Simulation summary

## rhodium beryllium silicide (Rh2BeSi) [P4/mmm]
r²SCAN results
magnetic moment: 0.00 μB per atom